Calculated properties

| Formula | Space group | Functional | Hill-averaged shear modulus GH [GPa] | VRH Young's modulus [GPa] | Polycrystalline Poisson's ratio ν (Hill average) | Longitudinal sound velocity vl (polycrystalline) [km/s] | Polycrystalline transverse sound velocity [km/s] | Debye temperature from elastic constants [K] |
|---|---|---|---|---|---|---|---|---|
| C3O2Ti6 | C2/m | MACE-MPA-0 (machine-learned potential) | 124.4 | 311.4 | 0.252 | 8.756 | 5.045 | 750.5 |